Computed values

- Si-C bond-breaking step in wet etching of low-k SiCOH (modeled by the SiF$_{3}$-CH$_{3}$ cluster) by aqueous HF$_{2}$⁻, 1 further explicit water, etchant at 1 mol/L, associative path: ωB97M-V/C-PCM//B3LYP-D4 (remark: this method missed its lab check; with so few waters the separated reactants lie too high, so the etchant seems too reactive) Gibbs energy of the reactant complex relative to the separated reactants (25 °C) 31.1 kJ/mol, Gibbs energy of the first transition state relative to the separated reactants (Si-F forms and H transfer, 25 °C) 35.4 kJ/mol, Gibbs energy of the intermediate relative to the separated reactants (adduct, 25 °C) 2.2 kJ/mol, Gibbs energy of the second transition state relative to the separated reactants (Si-F forms, Si-C breaks and 2 H transfers, 25 °C) 129.0 kJ/mol, Gibbs energy of the product complex relative to the separated reactants (25 °C) -116.7 kJ/mol
- the aqueous cleavage of the Si-O bond of Si(OH)3-OCH3 (a cluster model of deposited SiO2) by OH⁻, 3 further explicit waters, etchant at 1 mol/L, associative path: LC-ωPBE-D3(BJ)/SMD//B3LYP-D4 (remark: this method missed its lab check) Gibbs energy of the reactant complex relative to the separated reactants (25 °C) -2.7 kJ/mol, Gibbs energy of the first transition state relative to the separated reactants (Si-O forms, 25 °C) 46.5 kJ/mol, Gibbs energy of the intermediate relative to the separated reactants (adduct, 25 °C) 11.2 kJ/mol, Gibbs energy of the second transition state relative to the separated reactants (Si-O breaks, 25 °C) 40.2 kJ/mol, Gibbs energy of the product complex relative to the separated reactants (25 °C) -6.9 kJ/mol